Crystal  Symmetry  Theory  Result
zinc iodate (Zn(IO3)2)  P21  r²SCAN  hydrostatic piezoelectric strain constant 37.4 pC/N; minimum principal piezoelectric strain coefficient for a field along the polar axis -5.7 pC/N; max. piezoelectric shear coefficient d_shear 40.7 pC/N; k²_max (thickness-shear mode) 27.5 %
LiY3SiSe6S  P21  r2SCAN+rVV10  hydrostatic piezoelectric strain constant 13.0 pC/N; minimum principal piezoelectric strain coefficient for a field along the polar axis -22.3 pC/N; max. piezoelectric shear coefficient d_shear 61.8 pC/N; k²_max (thickness-shear mode) 25.0 %
wurtzite lithium fluoride  -  r²SCAN  hydrostatic piezoelectric strain constant 4.7 pC/N; minimum principal piezoelectric strain coefficient for a field along the polar axis -13.1 pC/N; max. piezoelectric shear coefficient d_shear 36.0 pC/N; k²_max (thickness-shear mode) 34.1 %
NaBiCr2O8  I-4m2  r²SCAN  hydrostatic piezoelectric strain constant 0.0 pC/N; max. piezoelectric shear coefficient d_shear 18.3 pC/N; k²_max (thickness-shear mode) 3.0 %
potassium nitrate (KNO3)  R3m  r²SCAN  hydrostatic piezoelectric strain constant 17.8 pC/N; minimum principal piezoelectric strain coefficient for a field along the polar axis -4.0 pC/N; max. piezoelectric shear coefficient d_shear 27.2 pC/N; k²_max (thickness-shear mode) 11.6 %
calcium imide (CaNH)  R3m  r²SCAN  hydrostatic piezoelectric strain constant 8.3 pC/N; minimum principal piezoelectric strain coefficient for a field along the polar axis 0.7 pC/N; max. piezoelectric shear coefficient d_shear 36.5 pC/N; k²_max (thickness-shear mode) 18.3 %
Li2W4O13  C2  r²SCAN  hydrostatic piezoelectric strain constant 11.1 pC/N; minimum principal piezoelectric strain coefficient for a field along the polar axis -18.4 pC/N; max. piezoelectric shear coefficient d_shear 37.9 pC/N; k²_max (thickness-shear mode) 9.9 %
KAsP2S6  P21  r2SCAN+rVV10  hydrostatic piezoelectric strain constant 11.8 pC/N; minimum principal piezoelectric strain coefficient for a field along the polar axis -6.5 pC/N; max. piezoelectric shear coefficient d_shear 33.0 pC/N; k²_max (thickness-shear mode) 2.9 %
lithium strontium orthosilicate (Li2SrSiO4)  P3121  r²SCAN  hydrostatic piezoelectric strain constant 0.0 pC/N; max. piezoelectric shear coefficient d_shear 3.5 pC/N; k²_max (thickness-shear mode) 0.9 %
La3CuGeO7  P63  r²SCAN  hydrostatic piezoelectric strain constant 1.8 pC/N; minimum principal piezoelectric strain coefficient for a field along the polar axis -4.8 pC/N; max. piezoelectric shear coefficient d_shear 13.1 pC/N; k²_max (thickness-shear mode) 2.7 %
K2LiNbO4  Amm2  r²SCAN  hydrostatic piezoelectric strain constant 33.5 pC/N; minimum principal piezoelectric strain coefficient for a field along the polar axis -10.6 pC/N; max. piezoelectric shear coefficient d_shear 130.6 pC/N; k²_max (thickness-shear mode) 62.0 %
Na2CdSnS4  Pc  r²SCAN  hydrostatic piezoelectric strain constant 5.5 pC/N; max. piezoelectric shear coefficient d_shear 44.0 pC/N; k²_max (thickness-shear mode) 19.3 %
K2NbO3F  I4mm  r2SCAN+rVV10  hydrostatic piezoelectric strain constant 3.5 pC/N; minimum principal piezoelectric strain coefficient for a field along the polar axis -1.4 pC/N; max. piezoelectric shear coefficient d_shear 32.1 pC/N
Rb2W4O13  P1  r²SCAN  hydrostatic piezoelectric strain constant 2.4 pC/N; max. piezoelectric shear coefficient d_shear 8.3 pC/N; k²_max (thickness-shear mode) 1.1 %
CsNaLi3Cl5  Pm  r²SCAN  hydrostatic piezoelectric strain constant 25.9 pC/N; max. piezoelectric shear coefficient d_shear 85.7 pC/N; k²_max (thickness-shear mode) 33.6 %
gallia (Ga2O3)  P21  r²SCAN  hydrostatic piezoelectric strain constant 2.8 pC/N; minimum principal piezoelectric strain coefficient for a field along the polar axis -6.1 pC/N; max. piezoelectric shear coefficient d_shear 15.2 pC/N; k²_max (thickness-shear mode) 9.1 %